Relaxed structures from a DFT study of AlCl3 adsorbed on Al-terminated θ-CuAl2(001) precovered with 1.1 iPr-amd per nm²

They can include metastable forms and reference structures, such as a clean host or a free molecule. Learned potentials proposed many of the starting structures, and made any amorphous part.

A slab (Al81C16Cl3Cu30H34N4), relaxed in rev-vdW-DF2 with the first 60 atoms held:
168
Lattice="13.5152 0 0 0 13.5152 0 0 0 27.5" pbc="T T F"
Al 2.275 0.068 6
Al 5.474 0.428 6
Al 13.447 2.275 6
Al 3.131 2.635 6
Al 7.681 2.771 6
Al 10.88 3.131 6
Al 5.338 4.978 6
Al 8.537 5.338 6
Al 13.087 5.474 6
Al 2.771 5.834 6
Al 10.744 7.681 6
Al 0.428 8.041 6
Al 4.978 8.177 6
Al 8.177 8.537 6
Al 2.635 10.384 6
Al 5.834 10.744 6
Al 10.384 10.88 6
Al 0.068 11.24 6
Al 8.041 13.087 6
Al 11.24 13.447 6
Cu 0 0 7.218
Cu 9.461 1.352 7.218
Cu 5.406 2.703 7.218
Cu 1.352 4.055 7.218
Cu 10.812 5.406 7.218
Cu 6.758 6.758 7.218
Cu 2.703 8.109 7.218
Cu 12.164 9.461 7.218
Cu 8.109 10.812 7.218
Cu 4.055 12.164 7.218
Al 3.987 0.924 8.435
Al 7.186 1.284 8.435
Al 11.736 1.419 8.435
Al 1.419 1.779 8.435
Al 9.393 3.627 8.435
Al 12.591 3.987 8.435
Al 3.627 4.122 8.435
Al 6.826 4.482 8.435
Al 1.284 6.33 8.435
Al 4.482 6.69 8.435
Al 9.033 6.826 8.435
Al 12.232 7.186 8.435
Al 6.69 9.033 8.435
Al 9.889 9.393 8.435
Al 0.924 9.529 8.435
Al 4.122 9.889 8.435
Al 12.096 11.736 8.435
Al 1.779 12.096 8.435
Al 6.33 12.232 8.435
Al 9.529 12.591 8.435
Cu 0 0 9.653
Cu 9.461 1.352 9.653
Cu 5.406 2.703 9.653
Cu 1.352 4.055 9.653
Cu 10.812 5.406 9.653
Cu 6.758 6.758 9.653
Cu 2.703 8.109 9.653
Cu 12.164 9.461 9.653
Cu 8.109 10.812 9.653
Cu 4.055 12.164 9.653
Al 2.25 0.068 10.845
Al 5.505 0.427 10.783
Al 3.112 2.589 10.777
Al 7.679 2.75 10.84
Al 10.922 3.105 10.772
Al 5.306 4.98 10.808
Al 8.53 5.307 10.784
Al 13.112 5.512 10.805
Al 2.771 5.821 10.822
Al 10.731 7.706 10.808
Al 4.98 8.209 10.811
Al 8.188 8.546 10.809
Al 2.593 10.414 10.762
Al 5.834 10.753 10.814
Al 10.379 10.917 10.779
Al 0.056 11.271 10.828
Al 8.04 13.1 10.84
Al 11.219 13.437 10.771
Al 13.471 2.251 10.857
Al 0.432 8.08 10.865
Cu 13.503 0.003 12.137
Cu 9.423 1.352 12.108
Cu 5.462 2.686 12.148
Cu 10.827 5.439 12.105
Cu 6.743 6.783 12.122
Cu 2.684 8.136 12.138
Cu 8.129 10.873 12.148
Cu 3.994 12.178 12.128
Cu 1.338 3.989 12.169
Cu 12.176 9.525 12.157
Al 3.876 1.005 12.981
Al 12.509 3.879 12.994
Al 6.939 4.499 13
Al 9.872 9.357 13.05
Al 1.033 9.864 13.011
Al 4.174 9.891 13.039
Al 11.77 11.868 13.01
Al 6.308 12.39 12.983
Al 11.668 1.378 13.093
Al 9.424 3.648 13.054
Al 3.629 4.102 13.085
Al 1.244 6.325 13.091
Al 4.437 6.617 13.063
Al 9.038 6.866 13.067
Al 12.287 7.21 13.078
Al 6.666 9.079 13.08
Al 7.253 1.378 13.363
Al 1.314 1.762 13.394
Al 1.811 12.432 13.43
Al 9.235 12.798 13.45
H 6.456 3.137 15.112
H 0.27 3.391 15.182
H 2.843 11.043 15.181
H 9.638 11.11 15.182
N 7.476 1.383 15.309
N 1.088 1.528 15.336
N 1.923 12.858 15.336
N 8.755 12.944 15.349
H 4.578 12.576 15.865
C 1.458 0.419 15.998
C 8.045 0.373 15.99
H 4.838 1.555 16.048
C 6.785 2.522 15.974
C 0.552 2.733 16.027
C 2.593 11.718 16.026
C 9.287 11.73 16.033
H 2.46 3.771 16.096
H 7.334 10.777 16.123
H 12.066 1.909 16.215
H 8.618 3.668 16.167
H 11.288 12.54 16.228
H 0.72 10.701 16.451
C 3.956 12.081 16.628
C 5.476 2.179 16.695
C 8.25 10.841 16.732
C 12.759 2.533 16.802
C 7.718 3.449 16.762
C 1.624 3.538 16.774
H 8.661 9.823 16.82
C 10.56 11.992 16.847
H 4.93 3.113 16.901
H 12.278 3.513 16.946
C 1.701 10.856 16.927
H 4.472 11.159 16.939
H 7.202 4.403 16.952
H 2.172 9.868 17.049
H 1.196 4.491 17.122
H 11.014 11.029 17.132
C 7.806 0.249 17.477
C 1.299 0.339 17.499
H 3.896 12.744 17.504
H 2.049 3.008 17.642
H 6.873 13.203 17.646
H 5.616 1.66 17.652
H 8.037 3.049 17.734
H 7.98 11.177 17.741
H 0.362 13.324 17.732
H 12.885 2.077 17.793
H 10.389 12.568 17.767
H 1.543 11.273 17.93
H 7.695 1.223 17.951
H 1.25 1.32 17.966
H 8.615 13.232 17.978
H 2.117 13.302 17.965
Cl 3.75 1.922 20.289
Al 2.134 3.151 20.762
Cl 0.23 2.318 20.892
Cl 2.426 5.174 21.13

A slab (Al80C16Cu30H34N4), relaxed in rev-vdW-DF2 with the first 60 atoms held:
164
Lattice="13.5152 0 0 0 13.5152 0 0 0 25" pbc="T T F"
Al 2.275 0.068 6
Al 5.474 0.428 6
Al 13.447 2.275 6
Al 3.131 2.635 6
Al 7.681 2.771 6
Al 10.88 3.131 6
Al 5.338 4.978 6
Al 8.537 5.338 6
Al 13.087 5.474 6
Al 2.771 5.834 6
Al 10.744 7.681 6
Al 0.428 8.041 6
Al 4.978 8.177 6
Al 8.177 8.537 6
Al 2.635 10.384 6
Al 5.834 10.744 6
Al 10.384 10.88 6
Al 0.068 11.24 6
Al 8.041 13.087 6
Al 11.24 13.447 6
Cu 0 0 7.218
Cu 9.461 1.352 7.218
Cu 5.406 2.703 7.218
Cu 1.352 4.055 7.218
Cu 10.812 5.406 7.218
Cu 6.758 6.758 7.218
Cu 2.703 8.109 7.218
Cu 12.164 9.461 7.218
Cu 8.109 10.812 7.218
Cu 4.055 12.164 7.218
Al 3.987 0.924 8.435
Al 7.186 1.284 8.435
Al 11.736 1.419 8.435
Al 1.419 1.779 8.435
Al 9.393 3.627 8.435
Al 12.591 3.987 8.435
Al 3.627 4.122 8.435
Al 6.826 4.482 8.435
Al 1.284 6.33 8.435
Al 4.482 6.69 8.435
Al 9.033 6.826 8.435
Al 12.232 7.186 8.435
Al 6.69 9.033 8.435
Al 9.889 9.393 8.435
Al 0.924 9.529 8.435
Al 4.122 9.889 8.435
Al 12.096 11.736 8.435
Al 1.779 12.096 8.435
Al 6.33 12.232 8.435
Al 9.529 12.591 8.435
Cu 0 0 9.653
Cu 9.461 1.352 9.653
Cu 5.406 2.703 9.653
Cu 1.352 4.055 9.653
Cu 10.812 5.406 9.653
Cu 6.758 6.758 9.653
Cu 2.703 8.109 9.653
Cu 12.164 9.461 9.653
Cu 8.109 10.812 9.653
Cu 4.055 12.164 9.653
Al 5.502 0.415 10.801
Al 13.427 2.297 10.777
Al 3.12 2.603 10.781
Al 7.705 2.789 10.818
Al 10.904 3.144 10.786
Al 5.303 4.987 10.804
Al 8.531 5.329 10.802
Al 13.066 5.482 10.835
Al 2.755 5.833 10.815
Al 10.729 7.678 10.82
Al 0.403 8.009 10.761
Al 4.965 8.214 10.787
Al 8.162 8.537 10.825
Al 2.636 10.401 10.85
Al 5.807 10.739 10.777
Al 10.404 10.934 10.783
Al 0.109 11.238 10.78
Al 8.04 13.097 10.823
Al 2.266 0.046 10.86
Al 11.274 13.48 10.889
Cu 5.438 2.719 12.117
Cu 1.279 4.1 12.15
Cu 10.815 5.441 12.119
Cu 6.708 6.795 12.131
Cu 2.724 8.157 12.125
Cu 12.13 9.415 12.12
Cu 8.076 10.825 12.117
Cu 4.027 12.169 12.124
Cu 0.036 0.012 12.188
Cu 9.505 1.357 12.154
Al 1.522 1.817 13.01
Al 11.874 1.795 13.03
Al 1.127 6.468 12.969
Al 4.415 6.588 13.028
Al 6.384 9.155 12.998
Al 9.81 9.337 12.981
Al 0.899 9.633 12.971
Al 4.001 0.957 13.066
Al 7.191 1.206 13.068
Al 9.403 3.65 13.098
Al 3.598 4.098 13.084
Al 6.905 4.496 13.063
Al 8.986 6.848 13.067
Al 12.122 11.712 13.093
Al 6.299 12.239 13.102
Al 9.618 12.546 13.075
Al 12.079 7.233 13.36
Al 3.86 10.057 13.414
Al 1.836 12.143 13.365
Al 12.606 4.404 13.481
H 4.221 8.282 15.079
H 10.988 8.922 15.085
H 1.043 0.312 15.192
H 0.221 3.145 15.298
N 11.857 7.092 15.303
N 3.354 10.114 15.305
N 2.098 12.081 15.312
N 12.713 4.918 15.373
H 1.86 4.854 15.789
H 13.189 9.405 15.89
C 12.262 6.021 16.001
H 1.92 7.899 15.96
C 11.317 8.315 15.953
C 3.866 8.873 15.951
C 2.651 11.047 15.969
C 1.399 13.184 16.023
C 13.476 3.866 16.102
H 13.067 12.058 16.134
H 3.118 0.982 16.152
H 5.86 9.681 16.225
H 9.353 7.44 16.263
H 11.729 2.689 16.619
C 1.315 4.372 16.615
C 2.816 7.964 16.6
C 12.388 9.189 16.615
H 3.236 6.95 16.685
C 2.353 0.561 16.824
C 10.04 8.127 16.78
C 5.131 9.082 16.791
C 0.111 12.776 16.751
H 12.984 0.143 16.881
H 9.53 9.1 16.868
H 11.935 10.146 16.916
H 1.925 3.528 16.969
H 5.589 8.103 17.005
C 12.66 3.034 17.096
H 1.795 1.398 17.268
H 13.242 2.147 17.381
H 1.239 5.097 17.438
C 12.161 6.034 17.511
H 12.849 8.74 17.507
C 2.408 10.87 17.451
H 2.873 0.043 17.64
H 2.51 8.281 17.606
H 1.475 10.303 17.598
H 0.273 12.332 17.742
H 11.224 5.541 17.811
H 10.213 7.75 17.796
H 4.95 9.582 17.753
H 12.151 7.045 17.914
H 3.218 10.319 17.929
H 12.4 3.559 18.022
H 12.983 5.495 17.982
H 2.296 11.823 17.966
